r²SCAN gives Ir substituting for Pt in half-Heusler TiPtGe (F-43m) (1 in 8) (remark: doubtful: the moment doesn't fit the electron count, so bands are partly filled on this k-mesh) a calculated largest eigenvalue gap in the neighborhood of the Fermi level of 0.981 eV and a calculated electronic gap between occupied and empty levels of 0.000 eV.